DFT results

Task: estimate the rev-vdW-DF2 result for BN adsorbed on Ni-terminated δ-Ni2Si(100) (axes b < a < c).
Answer: shortest adsorbate-to-substrate B–Ni bond distance 1.92 Å, shortest adsorbate-to-substrate N–Si bond distance 1.78 Å, shortest adsorbate-to-substrate N–Ni bond distance 1.96 Å and B-N bond length of the adsorbed species 1.36 Å